DFT results

| formula | space group | theory | energy of formation [eV/atom] |
|---|---|---|---|
| Sb₂Ta | C2/m | r2SCAN+rVV10 | -0.19 |
| Ir₃S₈ | R3̄ | PBEsol | -0.45 |